Q: What does LDA give for In3NP2 in P3m1, #156?
A: The volume is 21.1 A^3/atom.

Q: What does PBEsol give for YGaN2 in P3m1, #156 (-1% biaxial strain in the (0001) plane)?
A: The single-crystal elastic constant C33 is 197.8 GPa, the single-crystal elastic constant C44 is 23.99 GPa, the E_strained − E_unstrained is 1.620 meV atom⁻¹, the average in-plane stress (tensile positive) is -1.626 GPa, the Poisson's ratio from the Hill-averaged bulk and shear moduli is 0.377 and the polycrystalline longitudinal sound velocity is 5.838 km/s.